1. slab of Pca2_1 Hf₀.₅Zr₀.₅O₂(111) in contact on both sides with the (111) surface of short-circuited iridium electrodes, 6 cation planes thick, ordered alloy, fcc Ir strained to fit the film, abrupt single-domain model, polarization counted from cubic fluorite, with 1/2 F added for each outermost cation at its top interface, polarized away from the top interface, at the interface that the polarization points toward: r2SCAN+rVV10 (remark: not checked against measurements) interfacial O–Ir contact density (O in the film, Ir in the electrode) 6.6 per nm², shortest distance from a film oxygen atom to an electrode iridium atom 2.03 Å, average O(film)–Ir(electrode) contact distance 2.09 Å, interfacial Zr–Ir contact density (Zr in the film, Ir in the electrode) 15.5 per nm², shortest distance from a film zirconium atom to an electrode iridium atom 2.89 Å, average Zr(film)–Ir(electrode) contact distance 3.32 Å